Formula  Case  Theory  Remark  Result
amorphous InGaZnO4 with a low mass density of 5.53 g cm⁻³  O atom (bonded to 1 In, 2 Ga and 1 Zn at 1.88 to 2.16 Å), defect-free, melt-quenched sample 3  LAK on r²SCAN geometries  such values missed their lab check; a learned potential made the glass  quadrupole coupling C_Q of ¹⁷O 2.05 MHz
180° domain wall on the (10-10) plane in wurtzite Al0.833Ca0.083Hf0.083N  zigzag inversion domain boundary (IDB*), single random configuration of 216 sites  r²SCAN+rVV10  not checked against measurements  wall energy 192 mJ/m²; mean barrier for the wall to move one step, held flat 402 mJ/m²
bare W(110) surface  reaction Ru(cymene)(chd) → RuC16H20* + H* + H* (in which further bonds part too; Ru(cymene)(chd) = (1,3-cyclohexadiene)(p-cymene)ruthenium), at a gas pressure of 10 Pa, in a 1.13 nm² simulation cell  transition-state theory on optB88-vdW//r²SCAN+rVV10  r2SCAN+rVV10 missed its lab check on sticking probabilities; crowded by its periodic images; from a constrained structure, not a true saddle; the adsorbed molecule has a nearly broken bond; with estimated vibrations  Arrhenius activation energy of the reaction from the adsorbed state (250 °C) 0.79 eV; log10 of the rate constant of the reaction from the adsorbed state in s⁻¹ (250 °C) 6.1
protonation of adsorbed acac by N2H4* to form Hacac* and NH2NH* on Cu(111)  Hacac: acetylacetone (enol), acac: acetylacetonate  harmonic transition-state theory on rev-vdW-DF2  this method missed its lab check on barriers  log10 of the backward rate constant in s⁻¹ (300 °C, per site at unit coverages) 9.6
bare Mo(110) surface  reaction [O]* + MoO2Cl2 → Cl* + [O]MoO2Cl* at a full inhibitor layer of butanoic acid (bound by nPrCOOH → C4H7O* + O* + ½ H2; 3.9 per nm²), at a gas pressure of 10 Pa, in a 1.54 nm² simulation cell  transition-state theory on optB88-vdW//r²SCAN+rVV10  not checked against measurements; with estimated vibrations  Arrhenius activation energy of the reaction from the adsorbed state (400 °C) 0.68 eV; log10 of the rate constant of the reaction from the adsorbed state in s⁻¹ (400 °C) 8.1; log10 of the reverse rate constant in s⁻¹ (400 °C) 5.4; log10 of the forward rate per site in s⁻¹, ignoring the reverse reaction (400 °C) 1.9
amorphous SiO2 with 4.1 OH/nm²  reaction O-H* + Hf(NMe2)4 → O-Hf(NMe2)3* + HNMe2 (Hf(NMe2)4 = tetrakis(dimethylamido)hafnium) at a full inhibitor layer of methanesulfonic acid (bound by MeSO3H + OH* → CH3SO3* + H2O; 3.4 per nm²), at a gas pressure of 10 Pa, in a 1.45 nm² simulation cell  transition-state theory on ωB97M-V//r²SCAN+rVV10  not checked against measurements; from a constrained structure, not a true saddle; one patch of a glass that a learned potential made; the slab has a lower form; with estimated vibrations  log10 of the net rate per site in s⁻¹, ignoring competing reactions (150 °C) -12.6; log10 of the net rate per site in s⁻¹, ignoring competing reactions (250 °C) -11.2; log10 of the net rate per site in s⁻¹, ignoring competing reactions (350 °C) -10.3
bare Pnma-NiSi(010) (shortest cell edge along b)  surface Ni atom (bonded to 4 Si, and to Cl and Mo of the adsorbate; 0.4 Å above the adsorbate-free surface's top heavy atom) beside intact adsorbed MoO2Cl2, coverage = 0.89/nm2  r²SCAN+rVV10  the thin slab distorts; the surface is metastable, as it has a lower form  shortest bond length Ni-Si 2.25 Å; longest bond length Ni-Si 2.40 Å; bond length Ni-Cl (to the adsorbate) 2.29 Å; bond length Ni-Mo (to the adsorbate) 2.62 Å
ferroelectric Pca2_1 Hf0.5Zr0.5O2(001) film sandwiched between Ti-terminated TiN(111) electrodes under short-circuit conditions  8 cation planes thick, ordered alloy, rock-salt TiN strained to fit the film, abrupt single-domain model, polarization counted from cubic fluorite, with 1 O removed for each outermost cation at its top interface, polarized away from the top interface  LDA on r²SCAN+rVV10 geometries  not checked against measurements; an energy is sensitive to spin; the film became distorted at an interface; the reference film became distorted at an interface; includes any change in the interface's reconstruction  energy change from the stoichiometric interface (relative to O2 at 0 K, uncorrected) 5.88 eV per O removed